Simulation summary

DFT (r2SCAN) run on Na2Ca3Al2F14 (sodium calcium aluminum fluoride) (space group I213, #199) (remark: signs depend on the cell's orientation) finished: piezoelectric charge coefficient d14 = 4.4 pC/N
DFT (r2SCAN) run on Hf3Pd4Bi2Sb2 (hafnium palladium bismuth antimonide) (space group I-42m, #121) (remark: signs depend on the cell's orientation) finished: piezoelectric charge coefficient d14 = 1.3 pC/N, piezoelectric charge coefficient d36 = 2.4 pC/N
r2SCAN+rVV10 and r2SCAN run on Mg3Te2Se (space group Cc) (remark: signs depend on the cell's orientation) finished: piezoelectric charge coefficient d31 = 2.4 pC/N, piezoelectric charge coefficient d32 = 2.5 pC/N, piezoelectric charge coefficient d33 = -4.9 pC/N, piezoelectric charge coefficient d35 = -0.1 pC/N
r2SCAN+rVV10 and r2SCAN run on BaSr2As4 (space group Fdd2) (remark: signs depend on the cell's orientation) finished: piezoelectric charge coefficient d15 = -7.4 pC/N, piezoelectric charge coefficient d24 = 6.5 pC/N, piezoelectric charge coefficient d31 = 0.3 pC/N, piezoelectric charge coefficient d32 = 2.0 pC/N, piezoelectric charge coefficient d33 = -6.5 pC/N
DFT (r2SCAN) run on CoSi3P3 (space group P21, #4) (remark: signs depend on the cell's orientation) finished: piezoelectric charge coefficient d14 = -0.5 pC/N, piezoelectric charge coefficient d16 = -0.3 pC/N, piezoelectric charge coefficient d21 = 0.1 pC/N, piezoelectric charge coefficient d22 = -0.2 pC/N, piezoelectric charge coefficient d23 = 0.1 pC/N, piezoelectric charge coefficient d25 = 0.2 pC/N
DFT (r2SCAN) run on Ba2HfZrN4 (barium hafnium zirconium nitride) (space group P4mm, #99) (remark: signs depend on the cell's orientation) finished: piezoelectric charge coefficient d15 = 1.0 pC/N, piezoelectric charge coefficient d31 = 0.0 pC/N, piezoelectric charge coefficient d33 = 1.1 pC/N
DFT (r2SCAN) run on MgH4C4O6 (space group I222, #23) (remark: signs depend on the cell's orientation) finished: piezoelectric charge coefficient d14 = -3.7 pC/N, piezoelectric charge coefficient d25 = 3.6 pC/N, piezoelectric charge coefficient d36 = 2.4 pC/N
r2SCAN+rVV10 and r2SCAN run on Mg5Te4Se (space group P3m1, #156) (remark: signs depend on the cell's orientation) finished: piezoelectric charge coefficient d15 = 10.1 pC/N, piezoelectric charge coefficient d22 = -1.5 pC/N, piezoelectric charge coefficient d31 = 4.2 pC/N, piezoelectric charge coefficient d33 = -8.9 pC/N
DFT (r2SCAN) run on RbVO2(SO4)·3H2O (space group P21, #4) (remark: signs depend on the cell's orientation) finished: piezoelectric charge coefficient d34 = -5.0 pC/N, piezoelectric charge coefficient d36 = 7.3 pC/N
r2SCAN and PBEsol+U run on Er3BeCrS7 (erbium beryllium chromium sulfide) (space group P63, #173) (remark: signs depend on the cell's orientation) finished: piezoelectric charge coefficient d14 = 0.0 pC/N, piezoelectric charge coefficient d15 = 5.7 pC/N, piezoelectric charge coefficient d31 = 0.4 pC/N, piezoelectric charge coefficient d33 = -5.5 pC/N
r2SCAN and PBEsol+U run on CoGaCr4S8 (cobalt gallium chromium sulfide) (space group F-43m, #216) (remark: signs depend on the cell's orientation) finished: piezoelectric charge coefficient d14 = -4.0 pC/N
DFT (r2SCAN) run on ZnCN2 (space group I-42d) (remark: signs depend on the cell's orientation) finished: piezoelectric charge coefficient d14 = -5.9 pC/N, piezoelectric charge coefficient d36 = -12.5 pC/N
r2SCAN+rVV10 and r2SCAN run on ZnIn2TeSe3 (space group P1, #1) (remark: signs depend on the cell's orientation) finished: piezoelectric charge coefficient d21 = 0.1 pC/N, piezoelectric charge coefficient d22 = 0.8 pC/N, piezoelectric charge coefficient d23 = -0.9 pC/N, piezoelectric charge coefficient d24 = -3.4 pC/N, piezoelectric charge coefficient d25 = -6.6 pC/N, piezoelectric charge coefficient d26 = 0.7 pC/N
DFT (r2SCAN) run on Zn2PN3 (space group Cmc21, #36) (remark: signs depend on the cell's orientation) finished: piezoelectric charge coefficient d15 = -3.5 pC/N, piezoelectric charge coefficient d24 = -1.5 pC/N, piezoelectric charge coefficient d31 = -1.2 pC/N, piezoelectric charge coefficient d32 = -1.4 pC/N, piezoelectric charge coefficient d33 = 3.4 pC/N
r2SCAN+rVV10 and r2SCAN run on BaAg2GeSe2S2 (space group C2, #5) (remark: signs depend on the cell's orientation) finished: piezoelectric charge coefficient d14 = 0.9 pC/N, piezoelectric charge coefficient d16 = 4.8 pC/N, piezoelectric charge coefficient d21 = 1.7 pC/N, piezoelectric charge coefficient d22 = -1.0 pC/N, piezoelectric charge coefficient d23 = 1.1 pC/N, piezoelectric charge coefficient d25 = -12.1 pC/N
DFT (r2SCAN) run on Ag2ZnIn2S5 (space group Cm) (remark: signs depend on the cell's orientation) finished: piezoelectric charge coefficient d11 = 3.5 pC/N, piezoelectric charge coefficient d12 = -0.6 pC/N, piezoelectric charge coefficient d13 = -2.6 pC/N, piezoelectric charge coefficient d15 = -9.9 pC/N, piezoelectric charge coefficient d24 = 9.2 pC/N, piezoelectric charge coefficient d26 = 0.1 pC/N